Computed values

C16H20CoMo6N6O22 in P-1 / HSE06 / calculated band gap 2.98 eV
SrTa<sub>2</sub>O<sub>6</sub> (strontium metatantalate) in Pnma, No. 62 / GW (G0W0 from r²SCAN) / calculated band gap 5.30 eV; vs experiment: band gap 4.4 eV (orthorhombic)
Mg<sub>3</sub>Rb<sub>2</sub>GeAs<sub>4</sub> in C222, No. 21 / HSE06 / calculated band gap 1.25 eV
InB<sub>3</sub>O<sub>6</sub> in C2, No. 5 / r2SCAN / calculated band gap 4.13 eV